Simulation summary

| Compound | Symmetry | System | Theory | Remark | Result |
|---|---|---|---|---|---|
| tetragonal Mn2WGe | P4/mmm, No. 123 | - | DFT-PBEsol | - | near-Fermi-level density of states (DOS, window half-width ≈ 0.2 eV) 0.445 states/eV per atom; average electron speed at the Fermi level 3.445 10⁵ m/s |
| tetragonal Pd4YCaSi2P2 | P4mm, No. 99 | uniaxial strain ε = +2% along [110] | DFT-r2SCAN | - | near-Fermi-level density of states (DOS, window half-width ≈ 0.2 eV) 0.387 states/eV per atom; E_strain 1.952 meV/atom; uniaxial stress (tension positive) 1.863 GPa |
| trigonal Pt2HfSe5Te | P3m1, No. 156 | +1.5% biaxial strain parallel to (0001), zero out-of-plane strain | MS-B86bl | - | near-Fermi-level density of states (DOS, window half-width ≈ 0.2 eV) 0.115 states/eV per atom |
| tetragonal MnTa4 | I4/m, No. 87 | - | AM05 | - | near-Fermi-level density of states (DOS, window half-width ≈ 0.2 eV) 0.836 states/eV per atom |
| A15 W | - | - | LAK | doubtful: the k-mesh, or the interpolation on it, may be too coarse | near-Fermi-level density of states (DOS, window half-width ≈ 0.2 eV) 0.292 states/eV per atom |
| Li2IrBr2Cl4 | P-1 | -1% biaxial strain in the (001) plane | DFT (LDA) | - | near-Fermi-level density of states (DOS, window half-width ≈ 0.2 eV) 0.743 states/eV per atom |
| Zr4RuCo | I422 | - | DFT-PBEsol | - | near-Fermi-level density of states (DOS, window half-width ≈ 0.2 eV) 1.032 states/eV per atom |
| hexagonal PtCo6Rh | P-6m2, No. 187 | - | DFT-r2SCAN | - | near-Fermi-level density of states (DOS, window half-width ≈ 0.2 eV) 0.744 states/eV per atom; spin polarization around the Fermi energy -60.58 %; maximum local spin moment 1.976 μB |